Calculated properties

We ran HISS on O-site C with added H close to the a-SiO2/a-InGaZnO4 interface (2.5 Å into the amorphous InGaZnO4 from interface 2) (remark: one site in one model; one charge is only metastable; the glass itself may hold the carrier; includes a wider rearrangement of the stack; its depth differs with its charge; the same calculation in HSE06 missed its lab check) and found that its +1/0 CTL referenced to the VBM of amorphous InGaZnO4 is 3.91 eV.